First-principles data

Calculations on Ca5Co2Sc2O12 (space group C2) with r²SCAN+U yield a me* of 34.00 m_0.